Calculated properties

HSE06 hybrid DFT gives holes trapped by the film itself in a-Si42.86N57.14 (remark: this method missed its lab check in oxides; a learned potential made the glass) a spread (1σ) across sites of the vertical defect level above Ev for charge +1 to 0 of 0.15 eV.